formula & case & theory & density of states within about 0.2 eV of the Fermi level [states/eV per atom] \\
\hline
TiCoPtGa & slab model of the (100) surface, ~10 Å thick & HSE & 0.487 \\